Calculated properties

According to DFT (r2SCAN), the (100) surface of MgCuP in Pnma (ending in Mg over Cu, from the bulk band edges) has a conduction band minimum below the vacuum level of 2.46 eV.